Simulation summary

compound	space group	case	functional	remark	²⁷Al isotropic hyperfine coupling constant [MHz]	b(²⁷Al) = (A∥ − A_iso)/2 [MHz]
alpha-aluminium oxide	-	Hf-Mg pair (Hf_{Al}–Mg_{Al}), charge +1, spin 1/2, about C1 symmetry, nucleus: Al with 6 O at 1.85 to 1.95 Å, 3.28 Å from the atom with the most spin	DFT-HSE06	the isotropic part lacks core polarization	-9.07	0.64
wurtzite aluminium nitride	-	K on the Al site (K_{Al}), charge +1, spin 3/2, about C3v symmetry, nucleus: Al with 4 N at 1.88 to 1.90 Å, 3.25 Å from the atom with the most spin, mean of 3 alike	PBEsol on HSE06 geometries	a state with opposed spins is lower; the ground state is unsure; the isotropic part lacks core polarization	0.39	0.24
hafnon (hafnium orthosilicate)	-	Al-H pair (Al_{Si}–H_{i}), charge -1, spin 1/2, about C1 symmetry, nucleus: Al with 4 O at 1.73 to 1.75 Å and 1 H at 1.93 Å, part of the defect, 1.93 Å from the atom with the most spin	DFT-HSE06	this charge is never the stable one; the isotropic part lacks core polarization	-25.8	2.39
monoclinic hafnium dioxide	P21/c	Al-W pair (Al_{Hf}–W_{Hf}), charge -2, spin 3/2, about C1 symmetry, nucleus: Al with 6 O at 1.86 to 2.18 Å, part of the defect, 3.79 Å from the atom with the most spin	PBEsol on HSE06 geometries	the isotropic part lacks core polarization	8.72	0.50